Simulation summary

the reaction Ir(acac)(CO)2* → Ir(CH3C(O)CC(CH3)O)(CO)2* + H* on Ir(111) precovered with 5.0 C2H5 per nm², 1.61 nm² cell, acac: acetylacetonate; RPBE//rev-vdW-DF2 (remark: the barrier may be too low, as DFT didn't follow the whole path; DFT didn't follow the whole path); transition-state energy referenced to the vapor-phase reactant: 3.60 eV
bond scission (CH$_{3}$)$_{3}$CNH$_{2}$(a) → CH$_{3}$C(CH$_{2}$)(CH$_{3}$)NH$_{2}$(a) + H(a) on Ru(0001) with an ethylbenzene adlayer of 1.3 molecules/nm², 1.59 nm² cell, PhEt: ethylbenzene; r2SCAN+rVV10//rev-vdW-DF2 (remark: the same calculation in rev-vdW-DF2 missed its lab check on clean surfaces' barriers; any barrier to entering the layer is left out); transition-state energy referenced to the vapor-phase reactant: -0.70 eV
the reaction Rh(hfac)(CO)2* → Rh(CO)2* + hfac* on Rh(111) precovered with 10.2 Si per nm², 1.57 nm² cell, hfac: hexafluoroacetylacetonate; rev-vdW-DF2 (remark: this method missed its lab check on clean surfaces' barriers); transition-state energy referenced to the vapor-phase reactant: -2.75 eV
MoI$_{4}$* → MoI$_{3}$* + I* on Mo(110) precovered with 10.7 O/nm², 1.12 nm² cell; optB88-vdW//rev-vdW-DF2 (remark: the same calculation in rev-vdW-DF2 missed its lab check on clean surfaces' barriers; the layer has a lower arrangement that the search missed; the saddle has no imaginary mode on a rigid slab; the layer rearranges into a higher form than its reference, and a lower one may exist); transition-state energy referenced to the vapor-phase reactant: -2.42 eV